{"formula": "Se vacancy with added F near the interface of amorphous HfO2 on monolayer WSe2", "case": "1.6 Å from interface 1, on the WSe2 monolayer side", "xc": "HSE06+D3(BJ)", "remark": "one site in one model; includes a wider rearrangement of the stack; its depth differs with its charge; not checked against measurements", "binding energy (positive if bound) relative to interstitial F 1.8 Å into the amorphous HfO2 (Fermi level at mid-gap of monolayer WSe2) [eV]": 0.82, "binding energy (positive if bound) relative to interstitial F 1.8 Å into the amorphous HfO2 (Fermi level at the CBM of monolayer WSe2) [eV]": 0.62}